DFT results

LAK run on MgZr₄N₅ in I4/m finished: density of electronic states g(E) within roughly 0.4 eV on either side of the Fermi level = 0.215 states/eV per atom
DFT-PBEsol run on NaSr₂Ta₃O₉ in P-3m1, neutral missing Ta atom (v_Ta) (site 2 of 2), calculated in a cell of 30 atoms finished: density of electronic states g(E) within roughly 0.4 eV on either side of the Fermi level = 0.389 states/eV per atom
TM run on HfTaSe in P4/nmm, neutral interstitial Se (Seᵢ), calculated in a cell of 24 atoms finished: density of electronic states g(E) within roughly 0.4 eV on either side of the Fermi level = 0.350 states/eV per atom
SOGGA run on Sc6GeAs2Te3 in P-1, neutral Te vacancy (site 1 of 2), 36-atom cell finished: density of electronic states g(E) within roughly 0.4 eV on either side of the Fermi level = 0.458 states/eV per atom